We ran PBEsol on anatase-type TiO2 with Ti-site co-doping by 2 Mg and 4 Sb per 12 formula units (minimum-energy configuration among those examined, no residual stress, sp. gr. P-1, anatase parent-cell axes (a ≤ b)) (remark: not checked against measurements) and found that its a is 3.851 Å, its b lattice parameter is 3.862 Å, its cell parameter along the c axis is 9.768 Å, its V_f.u. is 36.32 Å^3 and its maximum angular distortion of the unit cell from 90° is 0.2 degrees.
When the recoil ejection of TiF from the surface of (100) surface of TiN, initially bare, where 1.4 N per nm² are each replaced by 3 F (kick along the outward surface normal applied to TiF as a unit, 4 Ti-N and 1 Ti-F surface bonds, Ti 1.79 Å beneath the topmost atom, 0.71 nm² supercell, T = 0 K) is calculated with PBEsol on r2SCAN geometries (remark: not checked against measurements), the frozen-geometry removal energy E_rem of neutral TiF is 8.17 eV.
We ran HSE06 on a W–Sr defect pair (W_Hf–Sr_Hf) in monoclinic HfO2 (P21/c, monoclinic) (charge +1, spin 1/2, about C1 symmetry, nucleus: Hf with 7 O at 2.04 to 2.27 Å, 3.89 Å from the atom with the most spin) (remark: this charge is never the stable one) and found that its atomic spin population (Voronoi partitioning) is 0.005 electrons, its spin-up minus spin-down p occupation in the atom's PAW sphere is 0.001 electrons and its d-orbital spin population in the atom's PAW sphere is 0.003 electrons.
We ran r2SCAN+rVV10 on a vacuum-separated ZrO2 (-111) slab containing 6 cation layers and constructed from the monoclinic structure (space group P21/c) (clean, 1 Y-for-Zr substitution and 1 H interstitial per surface cell of 44 Å², dopants in the second cation layer) (remark: not checked against measurements) and found that its mean change on doping in the bond vectors of cation layer 1, counted from the face near the dopants is 0.05 Å, its mean change on doping in the bond vectors of cation layer 2, counted from the face near the dopants is 0.13 Å, its mean change on doping in the bond vectors of cation layer 3, counted from the face near the dopants is 0.08 Å, its mean change on doping in the bond vectors of cation layer 4, counted from the face near the dopants is 0.03 Å, its mean change on doping in the bond vectors of cation layer 5, counted from the face near the dopants is 0.01 Å and its mean change on doping in the bond vectors of cation layer 6, counted from the face near the dopants is 0.01 Å.
When the reaction O-SbCl2* + Sb(SiMe3)3 → O-SbCl(Sb(SiMe3)2)* + SiMe3Cl (ligand swap with a co-reactant; following O-H* + SbCl3 → O-SbCl2* + HCl; the grafted Sb is bonded to one O of the surface) on α-cristobalite SiO2(101) terminated by 4.9 non-geminal single silanol groups per nm² (1.63 nm² supercell) is calculated with RPBE//r2SCAN+rVV10 (remark: not checked against measurements), the barrier height referenced to the adsorbed state is 0.76 eV, the saddle-point energy relative to the separated reactants is 1.24 eV, the barrier for the back reaction of the adsorbed products is 1.28 eV and the energetic span of the reaction path, desorption included (largest rise from any state to a later one) is 1.24 eV.
When the reaction SiH3N(CH3)2* → N(CH3)2* + SiH3* on Co/Si-terminated CoSi(100) precovered with 1.9 (EtCp) per nm² (supercell area of 1.56 nm²) is calculated with harmonic transition-state theory on optB88-vdW//rev-vdW-DF2 (remark: the same calculation in rev-vdW-DF2 missed its lab check on clean surfaces' barriers; only an estimate, as no saddle converged; may be too fast, as any rise to the separated fragments isn't counted), the log₁₀ of the reaction probability per gas-surface collision at 300 °C, without blocking by the layer is -0.6.
When an O atom (bonded to 4 In; 3.28 Å from the defect) at an O vacancy with one H 3.3 Å away (charge -1; as H on metal; the missing O was bonded to 3 In; the metals nearest to the vacant site are In at 1.4 Å, In at 1.9 Å, In at 2.3 Å, In at 3.1 Å and In at 3.8 Å) in amorphous In2O3 is calculated with HSE06 on r2SCAN geometries (remark: such values missed their lab check; a learned potential made the glass; metals trap two of the electrons, and in HSE06 such forms are almost never as stable as charge +1), the C_Q (e²qQ/h) of ¹⁷O is 4.12 MHz.
We ran HSE06 on r2SCAN geometries on an O atom (neighbours Ga at 1.88 Å (which has 4 O), In at 2.10 Å (6 O), In at 2.25 Å (5 O), Zn at 2.44 Å (5 O); 3.33 Å from the defect) at an O vacancy (charge +2; the missing O was bonded to 3 In and 1 Ga; nearest metals Ga at 2.0 Å, In at 2.3 Å, In at 2.4 Å, In at 2.9 Å and In at 3.5 Å) in amorphous In-Ga-Zn-O (In:Ga:Zn = 10:1:1) (remark: such values missed their lab check; a learned potential made the glass; includes a lasting rearrangement of the glass) and found that its C_Q (e²qQ/h) of ¹⁷O is 4.47 MHz and its quadrupolar asymmetry parameter η_Q is 0.41.
When one impact of a neutral 15 eV Ar atom on clean Si(100)-p(2×2) (buckled dimers) + 13.5 F/nm² (θ = 0°, aim point 0.1 Å from the topmost Si atom, impact parameters 1.30 Å to F at 0.8 Å above the top and 1.50 Å to F at 0.6 Å above the top, T = 0 K, at peak force on the projectile) is calculated with PBEsol on r2SCAN geometries (remark: not checked against measurements; one trajectory, not a mean), the relative potential energy (reference: substrate at rest, projectile far from the surface) is 7.29 eV.
When a ferroelectric Pca2_1 Hf0.5Zr0.5O2(001) film sandwiched between Ti-terminated TiN(111) electrodes under short-circuit conditions (8 cation planes thick, ordered alloy, rock-salt TiN strained to fit the film, abrupt single-domain model, polarization counted from cubic fluorite, with 1/2 O added and 1/2 H added for each outermost cation at its top interface, at the bottom electrode) is calculated with spin-polarized r2SCAN+rVV10 on geometries relaxed without spin (remark: the same calculation in r2SCAN+rVV10 missed its lab check; includes any change in the interface's bonding), the switching-induced shift of the electron injection barrier (P away from minus toward the electrode) is 0.58 eV.
When a Zn–Fe defect pair (Zn_Ga–Fe_Ga) in monoclinic Ga2O3 (charge 0, spin 2, on the Ga site with 4 O at a mean 1.84 Å and the Ga site with 6 O at a mean 2.00 Å, about C1 symmetry, nucleus: O with 2 Ga at 1.85 to 1.86 Å and 1 Fe at 1.92 Å, 1.92 Å from the atom with the most spin) is calculated with HSE06, the spin-up minus spin-down p occupation in the atom's PAW sphere is 0.052 electrons.
When interstitial H near the SiO2/Si(111) interface (amorphous SiO2 layer, 0.1 Å away from interface 1, bonded to 2 silicon atom(s) when the charge is +1 and 1 when it is -1) is calculated with HSE06 (remark: one site in one model; its rebonding leaves an atom further out short of a bond; this method missed its lab check), the +1/-1 trap level above the silicon valence band edge is 0.61 eV, the E_c − E(+1/-1), Si is 0.52 eV, the +1/-1 CTL referenced to the VBM of amorphous SiO2 is 4.11 eV and the trap depth below the conduction band of amorphous SiO2, +1/-1 transition is 3.36 eV.
We ran rev-vdW-DF2 on CH3CH(CH3)OH* → CH3CH(CH2)OH* + H* on Ir(111) precovered with 7.8 Cl/nm² (supercell area of 1.03 nm²) (remark: the layer rearranges into a higher form than its reference, and a lower one may exist; the search may have missed a lower arrangement of the layer) and found that its breaking C-H bond distance at the TS is 1.55 Å, its absolute value of the transition-state imaginary frequency, frozen slab is 737 cm-1, its net adsorbate charge at the transition state from Bader analysis is 0.23 e and its E_ZPE(TS) − E_ZPE(IS) is -0.12 eV.
When the Mg–Mg solute pair (both atoms on Cu lattice sites) in Cu (Fm-3m, cubic) (supercell of 108 sites, pair distance 4.39 Å, ideal sites 4.37 Å apart, 2 shared host neighbours) is calculated with RPBE on rescaled r2SCAN geometries (remark: the same calculation in r2SCAN missed its lab check on indium's pairs in Cu and Ag), the pair binding energy (positive when binding is favorable) is 0.005 eV.
We ran LAK on r2SCAN geometries on an O atom (bonded to 1 In and 3 Zn; 2.76 Å from the defect) at an O vacancy holding one H (charge +1; as H on metal; the missing O was bonded to 2 In and 2 Zn; nearest metals Zn at 1.9 Å, In at 2.1 Å, In at 2.2 Å, Zn at 2.7 Å and Zn at 3.4 Å) in indium zinc oxide (amorphous, 1 In per 2 Zn) (remark: such values missed their lab check; a learned potential made the glass; includes a lasting rearrangement of the glass; the sign means little, as η is near 1) and found that its C_Q (e²qQ/h) of ¹⁷O is -1.43 MHz.
When the etch step *ZrF + HF(g) → *ZrF-F + H (on 1 O), where F is shared with Zr (HF splitting its H-F bond; once the site has reacted with 1 HF) on clean m-ZrO2 (001) surface (cell area 1.07 nm²) is calculated with r2SCAN+rVV10 (remark: the surface is metastable, as it has a lower form; charges from the smooth valence density), the q_Bader summed over the atoms from the gas (adsorbed product state) is -0.13 e.
We ran r2SCAN+rVV10 with HSE06 band edges on Bi on Ge's site in alpha-GeSe (Pnma) (remark: spin-orbit coupling matters here, and is left out; this method missed its lab check) and found that its (-1/+1) CTL above the VBM is 1.16 eV and its (-1/+1) CTL below the CBM is 0.19 eV.
We ran r2SCAN+rVV10 on the removal of one surface atom as GaCl2(g) on initially bare GaAs(110), after adsorbing 13.3 Cl per nm² (1.35 nm² cell) (remark: not checked against measurements; a rebuilt layer, which a real surface needn't reach; an upper bound) and found that its removal energy at the easiest site found, with any ligands taken from the surface is 2.97 eV.
When the reaction Cu(CF3C(O)CC(CF3)O)* → Cu* + CF3C(O)CC(CF3)O* on Al/Cu-terminated θ-CuAl2(101) is calculated with r2SCAN+rVV10//rev-vdW-DF2 (remark: the same calculation in rev-vdW-DF2 missed its lab check; an earlier saddle may be higher), the E_a from the adsorbed reactant is 0.55 eV.
We ran HSE06-D3(BJ)//r2SCAN+rVV10 on the etch step (*Ge)(*GeH)2Ge(NH2) + H2O(g) → (*Ge)(*GeH)Ge(NH2)(OH) + *GeH2 (H2O breaking the Ge-Ge chain bond) on Ge(110) with a monolayer of H (one on each outermost Ge atom) (cell area 1.36 nm²) (remark: not checked against measurements) and found that its pre-reaction adsorption energy (negative = favorable) is -0.35 eV and its reaction energy from separated reactants to product is 1.10 eV.
When the gas-phase reaction of Ir(hfac)(CO) with SiH2Cl2 to give IrH(SiHCl2)(hfac)(CO) (hfac: hexafluoroacetylacetonate) is calculated with ωB97X-D3(BJ), the r_Si–H (broken bond, product geometry) is 2.40 Å, the Si–H Mayer bond order in the product (broken bond) is 0.12, the d(Ir–Si) of the new bond in the product is 2.26 Å, the BO_Mayer(Ir–Si) of the new bond in the product is 1.08, the d(Ir–H) of the new bond in the product is 1.57 Å and the BO_Mayer(Ir–H) of the new bond in the product is 0.84.
We ran PBEsol on a perovskite CaTiO3 supercell of 8 formula units with 2 Ca replaced by Nd and another 1 Ca removed (lowest-energy configuration found, zero stress, Pmm2, pseudocubic axes a ≤ b ≤ c, single domain at 0 K, clamped strain) (remark: the same calculation in r2SCAN+rVV10 missed its lab check; the perovskite cell's tilts and polarity may come from its cation order; the cell is polar, so this may be a frozen ferroelectric's response; r2SCAN+rVV10 overestimates undoped CaTiO3's permittivity) and found that its ε_r along a between E = −1 and +1 MV/cm is 137, its dielectric polarisation induced along a by a 1 MV cm⁻¹ field is 12.03 μC/cm² and its a-axis stored energy density U at 1 MV/cm is 5.09 J/cm³.
We ran PBEsol on layered hexagonal (held flat) GaN with Sr on 4.17% of the cation sites and Zr on 4.17% of the cation sites (stress-free, one quasi-random Ga44Sr2Zr2N48 cell) (remark: not checked against measurements) and found that its lattice constant a is 3.367 Å and its unit-cell edge c is 4.726 Å.
We ran r2SCAN with a full core hole on an O atom (neighbours Ga at 1.87 Å (which has 5 O), Zn at 1.97 Å (4 O), In at 2.18 Å (6 O), In at 2.49 Å (6 O)) in amorphous In-Ga-Zn-O (In:Ga:Zn = 2:1:3) (defect-free, melt-quenched sample 6, broadened by 1 eV, energy scale aligned to the experimental peak of ZnO) (remark: such values missed their lab check; a learned potential made the glass) and found that its oxygen K-edge XAS onset (0.25 Mb cross-section threshold) is 531.65 eV, its O K-edge XAS intensity-weighted average energy (IWAE, 528–548 eV) is 539.11 eV, its photon energy of the 1st of 5 absorption maxima at the oxygen K edge is 534.7 eV, its O K-edge absorption peak energy (2nd of 5 peaks) is 537.3 eV, its energy position of peak 3 of 5 in the O K-edge absorption spectrum is 540.5 eV and its O K-edge NEXAFS peak position (4th of 5) is 543.8 eV.